compound	space group	system	theory	remark	result
ScRhAs	#189	(10-10) surface plane, 5.7 Å thick film	HSE06	doubtful: it includes the strain energy of another functional's geometry	surface energy 1.72 J/m^2
ordered HgSe0.5Te0.5	#31	(100) surface plane, 13.4 Å thick film	HSE12s	-	calculated minimum vertical band gap 1.032 eV
Zr4IrGa	#97	neutral iridium vacancy (V_Ir), 24 atoms/cell	PBEsol	-	electronic density of states near the Fermi level (within about 0.4 eV) 1.075 states/eV per atom
Ca3Zn2Si4	#12	(010) surface plane, 4.1 Å thick film	SOGGA	-	calculated band gap 0.00 eV
AgCu5	#123	-	PBEsol	-	C33 172.5 GPa; C44 82.54 GPa; Poisson's ratio (Voigt–Reuss–Hill average) 0.357; polycrystalline P-wave velocity 4.809 km s⁻¹; transverse acoustic velocity vT in polycrystalline form 2.270 km s⁻¹; Debye temperature from elastic constants 329.9 K
SnS2 (tin disulfide)	#141	ruthenium-for-tin substitution (Ru_Sn), 1 of 8 replaced	N12	-	substitution energy 0.94 eV
MnPd2O6	#162	isolated sheet, layer count 1	rVV10	-	heat of formation -0.84 eV/atom
RuRhPt2Al4	#99	neutral platinum vacancy (V_Pt) (next to 8 Al, 5 Pt and 1 Ru), 32 atoms/cell	LDA	-	electronic density of states near the Fermi level (within about 0.4 eV) 0.314 states/eV per atom
AlB2-type magnesium diboride	#191	scandium-for-magnesium substitution (Sc_Mg), 1 of 24 replaced	PBEsol	-	electronic density of states near the Fermi level (within about 0.4 eV) 0.221 states/eV per atom
Ta4MnSi	#124	-	SevenNet-l3i5 (machine-learned potential)	-	bulk modulus B 195 GPa
Sc4FeAl3	#123	-	PBEsol	-	calculated band gap 0.00 eV
Ti2NbB4	#71	tin-for-niobium substitution (Sn_Nb), 1 of 5 replaced	MS-PBEl	-	electronic density of states near the Fermi level (within about 0.4 eV) 0.277 states/eV per atom
BaIr2GaSn	P4/nmm	-	MACE-MPA-0 (machine-learned potential)	without LO-TO splitting	maximum zone-center phonon frequency (no LO-TO splitting) 177 cm⁻¹
MgTi2O5 (magnesium dititanate)	#15	-	HSE06	-	a-axis length 9.967 angstrom; b-axis lattice constant 5.125 angstrom; lattice constant c 6.991 angstrom
Au5In2	#15	(001) surface plane, 11.3 Å thick film	PBEsol	-	E_vac − EF 4.48 eV
Mn4CuS8	#216	(001) surface plane, 4.6 Å thick film	HSE06	not the ground state	magnetic moment per atom 1.00 Bohr magnetons per atom